Simulation summary

- MgZn2O3 (P63mc), at 12 GPa: r2SCAN meta-GGA direction-averaged hole mass m_h (harmonic mean) 1.089 mₑ
- Ba3TaTi2O9 (P4/mmm), under +2.25% shear between [100] and [001]: r2SCAN meta-GGA (remark: doubtful) near-Fermi-level density of states (DOS, window half-width ≈ 0.4 eV) 0.193 states/eV per atom